Calculated properties

hexagonal Nd2Tl (space group No. 194) by DFT (r2SCAN) -> ε_1 at 633 nm 2.6, absorptive part ε_2 of the complex permittivity for 633 nm light 18